GGA-PBE run on InI₃ (indium triiodide), 2D slab finished: ionization energy = 6.43 eV
r²SCAN run on AgPrH₂ (No. 164), at p = 1.5 GPa finished: magnetic moment = 0.52 μB per atom
LAK run on FePtPdNi (No. 47) (remark: doubtful: it includes the strain energy of another functional's geometry) finished: formation energy = -0.18 eV per atom
rVV10 run on W₂PtReS₈ (No. 156) finished: volume = 18.9 Å³ per atom
rev-vdW-DF2 run on TiSe2, sheet, on the lattice of GeSe2 finished: density of states within about 0.2 eV of the Fermi level = 0.230 states/eV per atom
PET-MAD-S 1.6 (machine-learned potential) run on Zr₃Cu₄Ge₂ (No. 189), uniaxial strain ∥ [11̄00]: +2%, transverse dimensions constant finished: energy relative to the unstrained cell = 3.735 meV/atom, uniaxial stress, positive in tension = 3.770 GPa
WC run on spinel Sn3N4 (Fd-3m) finished: formation energy = 0.08 eV per atom
PET-OMat-S (machine-learned potential) run on MgZr11Si8 (P4/m) (remark: without LO-TO splitting) finished: highest zone-center phonon = 399 cm⁻¹